rev-vdW-DF2 gives MoCl4 adsorbed on Mo(111) (remark: some starts fell apart, so it may be short-lived) a shortest bond from adsorbate Mo to surface Mo of 2.42 Å, a shortest bond from adsorbate Cl to surface Mo of 2.42 Å and a longest Mo-Cl bond length within the adsorbate of 2.65 Å.